First-principles data

| Compound | Space group | Case | Functional | Surface energy [J/m²] |
|---|---|---|---|---|
| AcSn3 | Pm-3m | (331) surface | DFT-LDA | 0.78 |
| Ti2GaN MAX phase | - | (10-10) facet | DFT (PBEsol) | 1.90 |
| Fe2MnGa | Fm-3m | (331) surface | r2SCAN meta-GGA | 1.44 |
| tetragonal MoTc2Si | P4/mmm | (101) facet | DFT (PBEsol) | 2.70 |